Simulation summary

| Formula | Case | Theory | Remark | Result |
|---|---|---|---|---|
| bilayer of H-MoSTe (S-Mo-Te from the bottom) on MoSe2 in AbA AcA stacking | stacking order: bottom → top, anions: uppercase, in-plane lattices: strained to match | optB86b-vdW | not checked against measurements; sensitive to the choice of valence shells | energy relative to AbA BaB stacking 73.70 meV per unit cell; interlayer spacing between the facing atomic planes 3.652 Å |
| bilayer of WSSe (S-W-Se from the bottom) on MoSSe (S-Mo-Se from the bottom) in AbA AcA stacking | stacking order: bottom → top, anions: uppercase, in-plane lattices: strained to match | HSE06-D3(BJ) on r²SCAN+rVV10 geometries | not checked against measurements; sensitive to the layer spacing, which this method didn't relax | energy relative to AbA BaB stacking 124.78 meV per unit cell |
| bilayer of WSSe (Se-W-S from the bottom) on WSe2 midway between AbA BaB and AbA CbC stacking | stacking order: bottom → top, anions: uppercase, in-plane lattices: strained to match | rev-vdW-DF2 in Quantum ESPRESSO on VASP's geometries | not checked against measurements; sensitive to the choice of valence shells | energy relative to AbA BaB stacking 22.89 meV per unit cell |
| a bilayer of MoSSe (S-Mo-Se from the bottom) midway between AbA BaB and AbA CbC stacking | sites lettered from the bottom, anions in capitals | optB86b-vdW | not checked against measurements; sensitive to the choice of valence shells | energy relative to AbA BaB stacking 22.10 meV per unit cell; interlayer spacing between the facing atomic planes 3.245 Å |
| antiparallel bilayer of MoSe2 midway between AbA BaB and AbA CbC stacking | stacking listed bottom to top, anions in uppercase | RPA@PBEsol on r²SCAN+rVV10 geometries | not checked against measurements; sensitive to the layer spacing, which this method didn't relax | energy relative to AbA BaB stacking 22.11 meV per unit cell |
| a bilayer of H-WSTe (Te-W-S from the bottom) on WSe2 with its upper layer shifted 7/12 of the cell's long diagonal from AbA AcA stacking | sites lettered from the bottom, anions in capitals, strained to a common lattice, AbA BaB is at 1/3 | r²SCAN+rVV10 | not checked against measurements | energy relative to AbA BaB stacking 34.93 meV per unit cell; interlayer spacing between the facing atomic planes 3.648 Å; electrostatic potential step (vacuum above minus below) -1367.6 mV |
| a bilayer of MoSSe (Se-Mo-S from the bottom) on MoSe2 midway between AbA BaB and AbA CbC stacking | sites lettered from the bottom, anions in capitals, strained to a common lattice | rev-vdW-DF2 | not checked against measurements; sensitive to the choice of valence shells | energy relative to AbA BaB stacking 26.30 meV per unit cell; interlayer spacing between the facing atomic planes 3.331 Å |
| bilayer of MoSSe (S-Mo-Se from the bottom) on WSe2 midway between AbA BaB and AbA CbC stacking | stacking order: bottom → top, anions: uppercase, in-plane lattices: strained to match | r²SCAN+rVV10 | not checked against measurements | energy relative to AbA BaB stacking 21.23 meV per unit cell; interlayer spacing between the facing atomic planes 3.300 Å; electrostatic potential step (vacuum above minus below) 623.7 mV |